First-principles data

NdAuPb [P6_3/mmc] / DFT-r2SCAN / real part of the dielectric function at 633 nm: -2.8 / Im(ε) at 633 nm: 18
Cs2Ac2USe6 [C2/m] / r²SCAN+rVV10 shifted to the HSE06 gap / long-wavelength refractive index: 2.06 / high-frequency dielectric constant ε∞: 4.23 / 589 nm refractive index: 2.14 / long-wavelength Δn: 0.121 / Δn(589 nm): 0.150 / direct-transition absorption onset at α = 1 × 10⁴ cm⁻¹: 3.25 eV
YSb3 [Pmm2] / r²SCAN+rVV10 / reflectance at a wavelength of 450 nm: 59 % / reflectance at a wavelength of 550 nm: 57 % / reflectance at a wavelength of 633 nm: 54 % / reflectance at a wavelength of 650 nm: 55 %
ScMnAsO [P4/nmm] / DFT-r2SCAN / bulk modulus B: 85 GPa
CdInCl3 [Pnma] / r²SCAN+rVV10 / average Bader charge of Cd: 1.21 e / average Bader charge of In: 0.81 e / average Bader charge of Cl: -0.67 e
Cs2PbF6 [P-3m1] / DFT-r2SCAN / bulk modulus B: 24 GPa
V5Cr3 [P4/mmm] / DFT-r2SCAN / resistivity × MFP, worst axis: 9.04 ×10⁻¹⁶ Ω m² / current spin polarization: -26 %
Au2PdIn [F-43m] / DFT-r2SCAN / average QTAIM atomic volume of Au: 18.9 Å^3 / average QTAIM atomic volume of Pd: 17.0 Å^3 / average QTAIM atomic volume of In: 15.2 Å^3
Sc2Cu3Al [P6_3/mmc] / DFT-r2SCAN / bandwidth of hyperbolic dispersion: 0.00 eV / average interband dielectric loss factor ε″ over the 800–2500 nm band: 41
NaCaBi [P-62m] / r²SCAN shifted to the HSE06 gap + SOC / n⊥c (λ = 589 nm): 3.82 / refractive index n in the crystallographic c direction at λ = 589 nm: 3.39
LaPt2Au4 [I4/mmm] / DFT-r2SCAN / plasma frequency: 4.53 eV / Fermi-surface rms average of vF: 6.48 ×10⁵ m/s / product of electrical resistivity ρ and carrier mean free path λ: 16.5 ×10⁻¹⁶ Ω m² / min. plasma freq.: 2.82 eV / largest intraband plasma frequency: 5.18 eV / resistivity scaling figure of merit ρλ for the best axis: 13.0 ×10⁻¹⁶ Ω m²
C6H3O3NI2 [P-1] / r²SCAN+rVV10 / formation energy from the elements: -0.09 eV per atom